{"compound": "non-crystalline InGaZnO4", "system": "Zn atom (neighbours O at 1.99, 1.99, 1.99 and 2.00 Å; nearest metal Zn at 2.81 Å; 4.59 Å from the defect) at an O vacancy (charge +1; the missing O was bonded to 1 In, 1 Ga and 2 Zn; nearest metals Ga at 1.9 Å, Zn at 2.3 Å, In at 2.4 Å, Zn at 2.4 Å and In at 3.6 Å)", "method": "LAK on r²SCAN geometries", "remark": "not checked against measurements; a learned potential made the glass; it may ionize in a larger cell; the isotropic part lacks core polarization; this form is never the stable one in HSE06", "isotropic HFCC of ⁶⁷Zn [MHz]": 18.4, "⁶⁷Zn hyperfine principal value (smallest in magnitude) [MHz]": 17.6, "⁶⁷Zn hyperfine tensor eigenvalue of second-largest magnitude [MHz]": 17.8, "principal ⁶⁷Zn HFCC (largest in magnitude) [MHz]": 19.9}